| Compound | Symmetry | Case | Functional | Atomic volume [Å^3/atom] |
|---|---|---|---|---|
| NaAgCdSiO4 | I-4 | - | hybrid DFT (HSE06) | 14 |
| ZnBiS2Cl | No. 12 | - | SevenNet-l3i5 (machine-learned potential) | 22 |
| AgCuGa2S2Te2 | No. 5 | - | HISS | 24 |
| Ta2Nb3W | No. 166 | - | PET-OMat-S (machine-learned potential) | 19 |
| AgCuIn2S4 | No. 121 | - | DFT (r2SCAN) | 23 |
| ordered Hf0.25Zr0.75B | No. 8 | - | HSEsol | 13 |
| W5Mo4 | No. 139 | -3% biaxial strain in the (100) plane | PET-OMAD-S (machine-learned potential) | 15 |
| CdSn2O5 | No. 63 | - | DFT (PBEsol) | 14 |